First-principles data

We ran r2SCAN on Ag9Zn2Ga (P4/mmm) and found that its density of states at the Fermi energy is 0.28 per eV per atom.
When Sr2VS4 (P21/m) is calculated with r²SCAN+rVV10, the average volume per atom is 25 Å³ per atom.
When Cr₂Ni₃Rh₄ (C2/m, No. 12) is calculated with r2SCAN, the 3d-projected electron count per Cr site in the occupied bands is 4.9, the Cr 3d-band center vs. EF (occupied states) is -2.41 eV, the 3d-projected electron count per Ni site in the occupied bands is 8.7, the Ni 3d-band center vs. EF (occupied states) is -2.19 eV, the 4d-projected electron count per Rh site in the occupied bands is 8.3 and the Rh 4d-band center vs. EF (occupied states) is -3.13 eV.
We ran r²SCAN+rVV10 on Ca4PuSe5 (I4/mmm) and found that its average atomic basin volume of calcium from Bader analysis is 13.8 Å^3, its average atomic basin volume of plutonium from Bader analysis is 22.8 Å^3 and its average atomic basin volume of selenium from Bader analysis is 36.1 Å^3.